Computed values

compound & space group & system & theory & remark & result \\
\hline
Sc3TiIr4 & P4/mmm & (110) surface, 6.6 Å film & BLYP & doubtful & density of electronic states g(E) within roughly 0.2 eV on either side of the Fermi level 0.655 states/eV per atom \\
(100)-oriented α-MoB surface & - & 7.8 Å thick film & DFT-HSE06 & doubtful: it includes the strain energy of another functional's geometry & surface energy per unit area 4.08 J m⁻² \\
CdZn6Te7 & R3m & neutral Te vacancy (site 3 of 7), 42-atom cell, from the pure elements & DFT-PBEsol & - & E$_{form}$ 3.28 eV \\
trigonal Mg$_{3}$Y$_{3}$AgCuZn & P3, trigonal & Al$_{Zn}$ center, 1 of 6 replaced & SevenNet-l3i5 (machine-learned potential) & - & ΔE$_{sub}$ -0.23 eV \\
rhombohedral InAl$_{4}$As$_{4}$Sb & R3m, rhombohedral & neutral As$_{Sb}$ center, 40 atoms per supercell, pure elements as reference & PET-OMat-S+D3(BJ) (machine-learned potential) & - & E$_{form}$ -0.83 eV \\
BaFeN3 & C2/m & - & DFT-PBEsol & - & bulk elastic modulus 50 GPa \\
trigonal AcHgO$_{6}$I & P312, trigonal & neutral H$_{i}$ center, 27-atom host supercell & B1WC & - & calculated max. energy gap near E$_{F}$ 1.495 eV; calculated E$_{gap}$ (HOMO-LUMO) 1.187 eV; net spin magnetization integrated over the cell 1 μB; largest local magnetic moment (spin contribution) 0.172 μB \\
tetragonal Pd$_{3}$Al & P4/mbm, tetragonal & - & DFT-PBEsol & - & unit-cell edge length a 5.388 Å; c 7.871 Å \\
trigonal Mg$_{2}$ZnO$_{3}$ & P$\bar{3}$m1, trigonal & Al$_{Zn}$ center, 1 of 4 replaced & DFT-r2SCAN & - & ΔE$_{sub}$ -0.38 eV \\
monoclinic MgGaAlO$_{4}$ & C2/m, monoclinic & Ge$_{Ga}$ center, 1 of 6 replaced & DFT-PBEsol & doubtful: the cell isn't fully relaxed & ΔE$_{sub}$ 2.66 eV \\
monoclinic Ca$_{3}$Ag$_{2}$Ge$_{4}$ & C2/m, monoclinic & - & DFT-PBEsol & - & calculated band gap 0.00 eV \\
(11$\bar{2}$0)-oriented trigonal RhCo$_{2}$Ni surface & P3m1, trigonal & 5.1 Å thick film & DFT-r2SCAN & doubtful: it includes the strain energy of another functional's geometry & surface energy per unit area 2.37 J m⁻² \\